Calculated properties

With PBEsol, we obtain for Ta3Cu5 in P4/mmm (+0.8% biaxial strain in the (001) plane) (remark: doubtful) a strain-induced change in total energy of 1.096 meV per atom.
With LDA, we obtain for NbZn2Al in P4/mmm a mean density of states in a window of roughly ±0.2 eV centred on E<sub>F</sub> of 0.230 states/eV per atom and an average v<sub>F</sub> of 6.750 10⁵ m/s.
With PBEsol, we obtain for Sr<sub>4</sub>PSbICl in P-1, triclinic (chemically ordered, P-1) a formation energy from the elements of -1.50 eV per atom.
With PBEsol, we obtain for Ta2RhAuCo2Cd2 in P-4m2 (+3% biaxial strain in the (110) plane) a strain perpendicular to the (110) plane of -2.400 %.
With rev-vdW-DF2, we obtain for Ta<sub>4</sub>AlPb in I422, tetragonal a mean density of states in a window of roughly ±0.2 eV centred on E<sub>F</sub> of 0.780 states/eV per atom.
Calculations on Pt<sub>4</sub>Cu<sub>3</sub>Ag<sub>2</sub> in Imm2, orthorhombic with vdW-DF yield a computed band gap of 0.00 eV.
With PBEsol, we obtain for V4PbSiN2 in P2/m (remark: without LO-TO splitting) a maximum zone-center phonon frequency (no LO-TO splitting) of 701 1/cm.
Calculations on Ti2CoZn in P4/mmm with HSE06 (remark: doubtful: the reference from which the result counts may be unsound) yield a formation energy from the elements of -0.06 eV per atom.